| Formula | Case | Method | Remark | O 1s XPS binding energy shift (initial-state approximation) referenced to the mean of all O sites in the defect-free film [eV] | O 1s binding energy shift without final-state effects, relative to the same atom in the absence of the defect [eV] |
|---|---|---|---|---|---|
| a-InGaZnO₄ (cooling rate 270 K/ps) | O atom (bonded to 1 In, 1 Ga and 2 Zn; 3.48 Å from the defect) at interstitial H (charge -1; as H on metal; nearest metals Zn at 1.7 Å, In at 2.0 Å, Zn at 2.1 Å, Ga at 2.7 Å and Ga at 3.4 Å) | DFT-r2SCAN | not checked against measurements; a learned potential made the glass; usually not the lowest form at this charge; without the cell's charged background, about 0.2 eV higher per unit of positive charge; with the core hole its sign may differ | 0.25 | 0.08 |